Calculations on a (110) film of MgYAuAg (about 7 Å thick, with Cu for the outermost Ag) with LDA yield a work function of 2.95 eV.
Calculations on a FeCo5(110) slab (P4/mmm, tetragonal) (film thickness 6.9 Å) with HSE06 (remark: doubtful: the cells may be in different spin or electronic states, so their differences needn't come from the stated change) yield an electronic density of states near the Fermi level (within about 0.2 eV) of 0.276 states/eV per atom, a spin polarization near the Fermi level of -33.65 % and a maximum site-projected spin moment of 3.320 μB.
With LDA, we obtain for VGa3 (I4/mmm, tetragonal) an electronic density of states near the Fermi level (within about 0.2 eV) of 0.262 states/eV per atom and an average v_F of 2.243 10⁵ m/s.
With r²SCAN+rVV10, we obtain for Se substituting for N (Se_N) in rhombohedral beta-CuCNS (1-in-13 replacement) a total spin magnetic moment of the cell of 1 μB and a maximum site-projected spin moment of 0.371 μB.